reaction MoCp2Cl2* + Al(CH3)3* → MoCp2Cl* + Al(CH3)3Cl* on Mo(110); optB88-vdW//rev-vdW-DF2 (remark: the same calculation in rev-vdW-DF2 missed its lab check; the barrier may be far too high, as the path may not begin at the reactant's lowest pose; DFT didn't follow the whole path); activation barrier from the separately adsorbed reactants 0.89 eV
reaction between adsorbed CH and one oxygen adatom giving adsorbed OH and a carbon adatom on the (0001) face of ruthenium; RPBE//rev-vdW-DF2; activation barrier from the separately adsorbed reactants 1.91 eV
reaction Rh(acac)(CO)2* + H* → Rh(CO)2* + Hacac* on Rh(111) precovered with 5.1 H per nm², 1.57 nm² cell, Hacac: acetylacetone (enol), acac: acetylacetonate; optB88-vdW//rev-vdW-DF2 (remark: the same calculation in rev-vdW-DF2 missed its lab check on clean surfaces' barriers; the barrier may be too low, as DFT didn't follow the whole path; DFT didn't follow the whole path); activation barrier from the separately adsorbed reactants 1.34 eV
the reaction CCHCHCHC(C)O* + O* → CCHCHCC(C)O* + OH* on Ir(211); r²SCAN+rVV10//rev-vdW-DF2 (remark: the same calculation in rev-vdW-DF2 missed its lab check); activation barrier from the separately adsorbed reactants 1.73 eV
CH<sub>3</sub>NC(CH<sub>3</sub>)N* + O* → CH<sub>3</sub>C(N)NCH<sub>2</sub>* + OH* step on the (111) surface of Cu; RPBE//rev-vdW-DF2; activation barrier from the separately adsorbed reactants 0.94 eV
reaction Sc(Me-amd)* + H* → Sc* + HMe-amd* on Sc/Si-terminated ScSi(010) (axes c < a < b), HMe-amd: N,N'-dimethylacetamidine, Me-amd: N,N'-dimethylacetamidinate; RPBE//rev-vdW-DF2 (remark: the program warned about an electronic state); activation barrier from the separately adsorbed reactants 2.59 eV
CH<sub>3</sub>CH(CH)NCHCNC(CH<sub>2</sub>)CH<sub>2</sub>* + O* → CH<sub>3</sub>CH(C)NCHCNC(CH<sub>2</sub>)CH<sub>2</sub>* + OH* step on the (111) surface of Ni; optB88-vdW//rev-vdW-DF2 (remark: the same calculation in rev-vdW-DF2 missed its lab check); activation barrier from the separately adsorbed reactants 1.36 eV
the reaction CH3CH* + O* → CH3C* + OH* on Co(0001); optB88-vdW//rev-vdW-DF2 (remark: the same calculation in rev-vdW-DF2 missed its lab check); activation barrier from the separately adsorbed reactants 1.09 eV
the reaction WO(OH)* + H* → WO* + H2O* on W(110); RPBE//rev-vdW-DF2 (remark: the saddle is only one stage's, and another may be higher; DFT didn't follow the whole path); activation barrier from the separately adsorbed reactants 2.37 eV
elementary step AlH(CH<sub>3</sub>)<sub>2</sub>Cl* + TiCl<sub>3</sub>* → Al(CH<sub>3</sub>)<sub>2</sub>Cl* + TiHCl<sub>3</sub>* on Al-terminated Al<sub>3</sub>Ti(110); r²SCAN+rVV10//rev-vdW-DF2 (remark: the same calculation in rev-vdW-DF2 missed its lab check; may include the slab's own magnetism; further bonds break past the saddle); activation barrier from the separately adsorbed reactants 0.74 eV
the reaction HI* + O* → OH* + I* on Si-terminated hexagonal MoSi2(10-11); r²SCAN+rVV10//rev-vdW-DF2 (remark: the same calculation in rev-vdW-DF2 missed its lab check); activation barrier from the separately adsorbed reactants 0.12 eV
the reaction Al(CH3CH(CH2)CH3)* + H* → Al* + CH3CH(CH3)CH3* on Al-terminated Al3Ta(110); r²SCAN+rVV10//rev-vdW-DF2 (remark: the same calculation in rev-vdW-DF2 missed its lab check; a lower minimum lies just before the saddle); activation barrier from the separately adsorbed reactants 1.39 eV